Computed values

amorphous SiO2 with 4.1×10¹⁴ OH/cm², reaction O-H* + MoOCl4 → O-MoCl4(OH)*, supercell area 1.45 nm², p_gas = 10 Pa by transition-state theory on optB88-vdW//r2SCAN+rVV10 (remark: r2SCAN+rVV10 missed its lab check on sticking probabilities; one patch of a glass that a learned potential made; the product can fall back, so it assumes a further step that takes 1 s; the product is barely a minimum; the slab has a lower form; with estimated vibrations) -> log10 of the site-normalised net rate (s⁻¹) at 150 °C, parallel reactions not considered -10.9, log10 of the site-normalised net rate (s⁻¹) at 250 °C, parallel reactions not considered -11.5, log10 of the site-normalised net rate (s⁻¹) at 350 °C, parallel reactions not considered -12.0, log10 of the site-normalised net rate (s⁻¹) at 450 °C, parallel reactions not considered -12.3